DFT results

Within r2SCAN, a (010)-oriented film of Al₃Cu₂ (about 9 Å thick ({331} on the underlying cubic axes)) is found to have a work function φ of 4.22 eV.
Within PBE, the (1 0 0) surface of B27 SiTi (13.1 Å film) is found to have a work function φ of 2.95 eV.
Within LDA, the (110) surface of NaIn in Pm-3m (16.1 Å film) is found to have a work function φ of 2.33 eV.
The (112̄0) surface of rhombohedral Al₃Ir in R3̄m, No. 166 (4.3 Å film) was studied in r2SCAN, where its work function φ equals 4.50 eV.
Within LDA, a neutral vacant Nb site in a sheet of NbS₃SeW (36-atom cell) (remark: doubtful) is found to have a work function φ of 5.99 eV.
The (112̄0) surface of rhombohedral AuInSn in R3̄m, No. 166 (9.3 Å film) was studied in r²SCAN+SOC, where its work function φ equals 4.32 eV.
A free-standing 2D crystal of trigonal ReSSe in P3̄m1, No. 164 (2 layers) was studied in PBE+D3(BJ), where its work function φ equals 4.18 eV.
The (0 1 0) surface of orthorhombic TiW in Cmmm, No. 65 (11.3 Å film) was studied in PBE, where its work function φ equals 4.64 eV.
A free-standing 2D crystal of MoNbSe₄ was studied in r2SCAN, where its work function φ equals 5.65 eV.
A (001)-oriented film of In (about 14 Å thick, with Sn for the outermost In) was studied in PBE, where its work function φ equals 4.04 eV.
A neutral vacant Ga site in a sheet of ordered In₀.₅Ga₀.₅Se₀.₅Te₀.₅ (36-atom cell) was studied in PBEsol (remark: doubtful), where its work function φ equals 4.94 eV.
Within PBE, the (100) surface of NbMnGe4 in C2/m (16.8 Å film) is found to have a work function φ of 4.47 eV.